{"compound": "low-density a-InGaZnO4 (ρ = 5.53 g/cm³)", "system": "Zn atom (bonded to 4 O; 2.70 Å from the defect) at interstitial H (charge -1; as a hydroxyl; nearest metals In at 2.5 Å, In at 2.7 Å, Zn at 2.7 Å, In at 2.7 Å and In at 2.9 Å)", "method": "LAK on r2SCAN geometries", "remark": "such values missed their lab check; a learned potential made the glass; metals trap two of the electrons, and in HSE06 such forms are almost never as stable as charge +1; includes a lasting rearrangement of the glass", "C_Q(⁶⁷Zn) [MHz]": 22.8}